First-principles data

- Al4 Au3 Ca2 Si2 in Cmmm: PBEsol (remark: without LO-TO splitting) highest phonon wavenumber at q = 0 (without LO–TO splitting) 391 1/cm
- Pt2 S4 Se2 Sn1 in P3m1: r2SCAN+D3(BJ) lattice parameter a 3.637 Å, lattice constant c 16.44 Å
- Mo1 N1 Na5 O4 in Cmcm, substitutional sulfur on the nitrogen site (SN), sublattice concentration 1/4: mBEEF (remark: doubtful: differences from other cells or methods may come from unequal k-meshes, smearings or other settings) largest local magnetic moment (spin contribution) 0.759 Bohr magnetons
- IrPdCuGa in F-43m, neutral Cu-on-Ga antisite, 32-atom cell: r2SCAN avg. 1NN radial relaxation around the defect (+ outward, − inward) 0.014 Å, largest displacement magnitude among host-lattice atoms 0.037 Å
- Ge4 Hf1 Pd2 Ti1 in P4mm: HSE06 atomic volume 16 Å³/atom
- Bi1 Sb1 Sc2 Te6 in P1, substitutional cadmium on the scandium site (CdSc) (site 2 of 2), sublattice concentration 1/6: r2SCAN+D3(BJ) lattice parameter a 4.215 Å, b lattice parameter 7.356 Å, lattice constant c 10.48 Å, ⟨d⟩ from the doped site to its 6 NNs 3.119 Å, relative variation of the volume per atom 0.145 %
- YNiAl3 in Pnma, (010) surface, 8.0 Å film: r2SCAN average nearest-neighbor distance 2.509 Å, z_max − z_min of the slab's atomic positions 6.186 Å, shortest interatomic contact 2.336 Å
- Fe4 Ta1 V1 in F-43m: PBEsol (remark: doubtful) electronic density of states near the Fermi level (within about 0.4 eV) 1.381 states/eV per atom, spin polarization ratio near the Fermi energy -3.41 %, largest local magnetic moment (spin contribution) 0.991 Bohr magnetons
- Cs3 Cu2 P2 Rb1 in Pm, neutral rubidium vacancy defect (VRb), periodic cell with 32 atoms: r2SCAN (remark: doubtful: the moment doesn't fit the electron count, so bands are partly filled on this k-mesh) net μ_spin per cell 0.784 Bohr magnetons, largest local magnetic moment (spin contribution) 0.042 Bohr magnetons
- BaYb2NiO5 in Immm, (100) surface, 3.7 Å film: LDA electronic density of states near the Fermi level (within about 0.2 eV) 2.084 states/eV per atom, spin polarization ratio near the Fermi energy -74.84 %, largest local magnetic moment (spin contribution) 0.975 Bohr magnetons
- Mn1 Rh1 Se4 in P2/m: PET-OMat-S (machine-learned potential) (remark: doubtful: it includes the strain energy of another functional's geometry) formation energy -0.4 eV/atom
- Pd13 Si2 in P-1, substitutional germanium on the silicon site (GeSi), sublattice concentration 1/4: PBEsol electronic density of states near the Fermi level (within about 0.4 eV) 0.878 states/eV per atom
- Au1 Ga7 La2 in P-4m2: PBEsol electronic density of states near the Fermi level (within about 0.4 eV) 0.312 states/eV per atom
- Ti5WGe2Si2 in Cmmm, (010) surface, 4.4 Å film: r2SCAN+SOC theoretical E_gap 0.0 eV
- Al1 As2 Ga3 P2 in Fmm2, neutral arsenic-on-phosphorus antisite defect (AsP), 32 atoms per supercell, pure elements as reference: PBEsol defect formation enthalpy ΔHf 0.2 eV
- Ag1 O2 Rb1(100) in Cmcm, 7.0 Å thick film: r2SCAN theoretical E_gap 0.7 eV